DFT results

r2SCAN+rVV10 predicts that Y2Be3B6O15 [Cc] has a net magnetic moment μ of 0.00 μ_B/atom.
r2SCAN+U gives LuBiTi$_2$O$_7$ [Ima2] a net magnetic moment μ of 0.00 μ_B/atom.
r2SCAN predicts that Ga3GeO6 [Ia-3] has a net magnetic moment μ of 0.00 μ_B/atom.
r2SCAN+rVV10 gives Sr7LaSi16 [P6/mmm] a net magnetic moment μ of 0.00 μ_B/atom.